DFT (r2SCAN) predicts that monoclinic TaNb2Pd8 (C2/m) has an E_form of -0.38 eV atom⁻¹. DFT (r2SCAN) gives tetragonal LaRhSn3 (I4mm) an E_form of -0.70 eV atom⁻¹. r2SCAN+rVV10 gives rhombohedral FrScS2 (R-3m) an E_form of -1.95 eV atom⁻¹. DFT (r2SCAN) predicts that Sc2CoIr (P4/mmm) has an E_form of -0.73 eV atom⁻¹. r2SCAN+rVV10 predicts that orthorhombic SrCa3Ni (Pmn2_1) has an E_form of 0.02 eV atom⁻¹. DFT (r2SCAN) predicts that orthorhombic BaIrSi2 (C222_1) has an E_form of -0.74 eV atom⁻¹. r2SCAN+rVV10 gives tetragonal Tl2MgSnS4 (I-42m) an E_form of -0.78 eV atom⁻¹. DFT (r2SCAN) gives tetragonal NbPt9Cu2 (P4/mmm) an E_form of -0.34 eV atom⁻¹.